Computed values

With DFT (r2SCAN), we obtain for Zn substituting for Al in Ti2WAl [P4/mmm] (1 in 8) a lattice constant a of 3.244 Å, a lattice constant c of 6.105 Å, a mean distance from the doped site to its 14 nearest neighbours of 2.959 Å and a change in volume per atom of -0.224 %.
With SG4, we obtain for the (100) facet of Ge2 Hf1 O8 Sn1 [Imm2, orthorhombic] (9.8 Å film) an electron affinity of 5.78 eV.
With DFT-PBEsol, we obtain for the (110) facet of In1 Sb1 Sn2 [I-42d, tetragonal] (9.3 Å film) a mean distance to the nearest neighbour of 2.828 Å, a distance between the film's outermost nuclei of 7.724 Å and a shortest distance between two atoms of 2.790 Å.
With DFT-PBEsol, we obtain for Cd1 Mg1 S1 Se3 Zn2 [Cm, monoclinic] a density of 4.660 g/cm³, a mean distance to the nearest neighbour of 2.426 Å, a lattice constant a of 26.76 Å, a lattice constant b of 4.071 Å, a lattice constant c of 7.047 Å and a β of the conventional cell of 95.04 °.